Calculated properties

Within r2SCAN, tin-119 Mössbauer spectra of PrMgSn (I4/mmm, tetragonal) is found to have a Sn IS vs. CaSnO3 or SnO2 of 1.91 mm/s, a tin quadrupole splitting Δ of -0.57 mm/s, a principal EFG component V_zz at the Sn site of 6.88 ×10²¹ V/m² and an asymmetry parameter η of the Sn EFG tensor of 0.00. Within r²SCAN+rVV10, the 119Sn Mössbauer spectrum of Ba3SnTeS4 (Cmcm) is found to have a Sn IS vs. CaSnO3 or SnO2 of 1.19 mm/s, a tin quadrupole splitting Δ of -0.15 mm/s, a principal EFG component V_zz at the Sn site of 1.75 ×10²¹ V/m² and an asymmetry parameter η of the Sn EFG tensor of 0.53. Within r2SCAN, tin-119 Mössbauer spectra of LaCu2Sn2 (C2/m, monoclinic) is found to have a Sn IS vs. CaSnO3 or SnO2 of 1.82 mm/s, a tin quadrupole splitting Δ of -1.53 mm/s, a principal EFG component V_zz at the Sn site of 17.3 ×10²¹ V/m² and an asymmetry parameter η of the Sn EFG tensor of 0.66. Within r2SCAN, the 119Sn Mössbauer spectrum of Mg14ZnSn (Amm2) is found to have a Sn IS vs. CaSnO3 or SnO2 of 2.30 mm/s, a tin quadrupole splitting Δ of -0.49 mm/s, a principal EFG component V_zz at the Sn site of 5.85 ×10²¹ V/m² and an asymmetry parameter η of the Sn EFG tensor of 0.33. Tin-119 Mössbauer spectra of Sc3SnB (Pm-3m, cubic) was studied in r2SCAN, where its Sn IS vs. CaSnO3 or SnO2 equals 1.66 mm/s and its tin quadrupole splitting Δ equals 0.00 mm/s. Tin-119 Mössbauer spectra of KSn(CO3)(PO4) (P2_1, monoclinic) was studied in r2SCAN, where its Sn IS vs. CaSnO3 or SnO2 equals -0.06 mm/s, its tin quadrupole splitting Δ equals 0.51 mm/s, its principal EFG component V_zz at the Sn site equals -6.03 ×10²¹ V/m² and its asymmetry parameter η of the Sn EFG tensor equals 0.40. Within r2SCAN, tin-119 Mössbauer spectra of YRh3Sn2 (P6mm, hexagonal) is found to have a Sn IS vs. CaSnO3 or SnO2 of 1.55 mm/s, a tin quadrupole splitting Δ of 1.61 mm/s, a principal EFG component V_zz at the Sn site of -19.4 ×10²¹ V/m² and an asymmetry parameter η of the Sn EFG tensor of 0.00. Within r2SCAN, tin-119 Mössbauer spectra of CaRhSn (P4/nmm, tetragonal) is found to have a Sn IS vs. CaSnO3 or SnO2 of 1.76 mm/s, a tin quadrupole splitting Δ of 0.30 mm/s, a principal EFG component V_zz at the Sn site of -3.58 ×10²¹ V/m² and an asymmetry parameter η of the Sn EFG tensor of 0.00. Tin-119 Mössbauer spectra of Cs3NpSn2Te6 (C2/m, monoclinic) was studied in r²SCAN+rVV10, where its Sn IS vs. CaSnO3 or SnO2 equals 3.27 mm/s, its tin quadrupole splitting Δ equals 0.09 mm/s, its principal EFG component V_zz at the Sn site equals -1.02 ×10²¹ V/m² and its asymmetry parameter η of the Sn EFG tensor equals 0.19. Tin-119 Mössbauer spectra of TlSn2SbO8 (Cmmm, orthorhombic) was studied in r2SCAN, where its Sn IS vs. CaSnO3 or SnO2 equals 0.07 mm/s, its tin quadrupole splitting Δ equals -0.60 mm/s, its principal EFG component V_zz at the Sn site equals 6.97 ×10²¹ V/m² and its asymmetry parameter η of the Sn EFG tensor equals 0.48. Within r2SCAN, the 119Sn Mössbauer spectrum of Pd3SnSb (Cm) is found to have a Sn IS vs. CaSnO3 or SnO2 of 1.84 mm/s, a tin quadrupole splitting Δ of -2.45 mm/s, a principal EFG component V_zz at the Sn site of 29.4 ×10²¹ V/m² and an asymmetry parameter η of the Sn EFG tensor of 0.15. Within r2SCAN, the 119Sn Mössbauer spectrum of Sc2AlSnC (P4/mmm) is found to have a Sn IS vs. CaSnO3 or SnO2 of 1.77 mm/s, a tin quadrupole splitting Δ of 1.12 mm/s, a principal EFG component V_zz at the Sn site of -13.5 ×10²¹ V/m² and an asymmetry parameter η of the Sn EFG tensor of 0.00.